First-principles data

tetragonal Pd3 Ti5 [P4/mmm], neutral V_Pd center (site 2 of 2), 32-atom cell / r²SCAN+SOC / DOS near EF (about ±0.4 eV): 0.905 states/eV per atom
A15 Nb3Bi, neutral V_Nb center, 32-atom cell / r²SCAN / DOS near EF (about ±0.4 eV): 0.637 states/eV per atom
cubic C1 In1 Zr3 [Pm-3m] / LDA / DOS near EF (about ±0.4 eV): 0.555 states/eV per atom
tetragonal Ca1 Co1 Ru1 Si2 [I-4m2] / GGA-PBEsol / DOS near EF (about ±0.4 eV): 0.518 states/eV per atom
hexagonal Ca3 Mg4 [P6_3/m] / GGA-PBEsol / DOS near EF (about ±0.4 eV): 0.815 states/eV per atom
tetragonal Ag2 Ga1 Y3 [P4/mmm] / r²SCAN / DOS near EF (about ±0.4 eV): 0.642 states/eV per atom
La2Pd4AuAl3 [P-4m2], neutral Al-on-La antisite, 40-atom cell / r²SCAN / DOS near EF (about ±0.4 eV): 0.541 states/eV per atom
Ta2GaC MAX phase, W_Ta center, 1 in 16 / GGA-PBEsol / DOS near EF (about ±0.4 eV): 0.361 states/eV per atom
trigonal H3 Np1 [P-3m1], Sr_Np center, 1 in 12 / LDA / DOS near EF (about ±0.4 eV): 1.218 states/eV per atom / electron spin polarization in an energy window around EF: 7.43 % / net μ_spin per cell: 4.191 μB / maximum site-projected spin moment: 2.785 μB
Zr5Ge3 [P63/mcm], Sn substituting for Ge, 1 in 12 / r²SCAN / DOS near EF (about ±0.4 eV): 0.505 states/eV per atom
orthorhombic Co3 Ga2 Ge1 [Cmmm], Al_Ge center, 1 in 4 / optPBE-vdW / DOS near EF (about ±0.4 eV): 0.568 states/eV per atom / electron spin polarization in an energy window around EF: 21.62 % / net μ_spin per cell: 5.09 μB / maximum site-projected spin moment: 0.474 μB
Nb8Ge [Fmmm], neutral Nb vacancy (next to 2 Ge and 12 Nb), 36-atom cell / HSEsol / DOS near EF (about ±0.4 eV): 0.742 states/eV per atom
orthorhombic Ge1 Hf1 Si2 Ti1 V1 [Pmmn] / HSE / DOS near EF (about ±0.4 eV): 0.452 states/eV per atom / max. Γ phonon freq. (computed cell): 385.5 cm^-1
La6BiSe5 [C2/m], S substituting for Se (site 1 of 3), 1 in 15 / LDA / DOS near EF (about ±0.4 eV): 0.495 states/eV per atom
tetragonal Al3 Nb2 Ru6 Ti1 [I4/mmm] / GAM / DOS near EF (about ±0.4 eV): 0.570 states/eV per atom
trigonal Ba1 Ca3 Pd8 [P3m1] / vdW-DF3-opt2 / DOS near EF (about ±0.4 eV): 0.423 states/eV per atom
orthorhombic Hf1 Si8 Ti1 Zr2 [Amm2] / WC / DOS near EF (about ±0.4 eV): 0.308 states/eV per atom
tetragonal Cd1 Mg1 S1 Te1 [P4/mmm] / r²SCAN / DOS near EF (about ±0.4 eV): 0.105 states/eV per atom
triclinic Pt3 S2 Se8 Ta2 [P-1] / optB88-vdW / DOS near EF (about ±0.4 eV): 0.312 states/eV per atom
NbMoO5 [P4/nmm] / PBEsol+U / DOS near EF (about ±0.4 eV): 0.302 states/eV per atom
rhombohedral C2 Hf1 N3 Ti4 [R3m], neutral V_Ti center (site 4 of 4), 40-atom cell / GGA-PBEsol / DOS near EF (about ±0.4 eV): 0.288 states/eV per atom
cubic Mn4 Mo1 Ti1 [F-43m], neutral Ti_Mo center, 24-atom cell / r²SCAN / DOS near EF (about ±0.4 eV): 1.341 states/eV per atom
tetragonal Co1 Fe2 N1 Sn1 [P4/mmm], neutral N_Sn center, 30-atom cell / GGA-PBEsol (remark: doubtful: the average over energy may be far from the value at the Fermi level itself, and can even change the other way) / DOS near EF (about ±0.4 eV): 0.984 states/eV per atom
tetragonal YSi2, Pb_Y center, 1 in 10 / HSE / DOS near EF (about ±0.4 eV): 0.338 states/eV per atom
orthorhombic Al1 S3 Y4 [Cmmm] / SOGGA / DOS near EF (about ±0.4 eV): 0.382 states/eV per atom
tetragonal Au1 Ca1 Ge1 Zn2 [I4mm], neutral V_Zn center, 25-atom cell / GGA-PBEsol / DOS near EF (about ±0.4 eV): 0.392 states/eV per atom
Ce4CuPt3In2 [Amm2] / GGA-PBEsol (remark: doubtful: the average over energy may be far from the value at the Fermi level itself, and can even change the other way) / DOS near EF (about ±0.4 eV): 3.215 states/eV per atom
tetragonal Pd5 Zr3 [P4/mmm] / HSE / DOS near EF (about ±0.4 eV): 0.428 states/eV per atom
Na2AgPbCl6 [R3], S substituting for Cl (site 2 of 2), 1 in 24 / MS-B86bl / DOS near EF (about ±0.4 eV): 0.279 states/eV per atom
tetragonal Cu1 In3 Sr1 [I4mm], Zn_Cu center, 1 in 5 / GGA-PBEsol / DOS near EF (about ±0.4 eV): 0.383 states/eV per atom
VMnGaC [P-3m1] / HSE / DOS near EF (about ±0.4 eV): 0.333 states/eV per atom / electron spin polarization in an energy window around EF: -6.70 % / maximum site-projected spin moment: 2.973 μB
Cu3Au-type VIr3, Mg_V center, 25% Mg / r²SCAN-L / DOS near EF (about ±0.4 eV): 0.742 states/eV per atom